DFT results

crystal	space group	system	functional	remark	defect formation enthalpy ΔHf [eV]
tetragonal Mg₄GaSn₃	P4/mmm	neutral Ga on the Sn site (site 1 of 2), 32-atom simulation cell, with respect to the elemental phases	HSE06	doubtful: it includes the strain energy of another functional's geometry	-0.1
trigonal K₂AgCoH₆	P3̄m1	neutral native K interstitial, 30-atom simulation cell, with respect to the elemental phases	MACE-MPA-0 (machine-learned potential)	-	0.9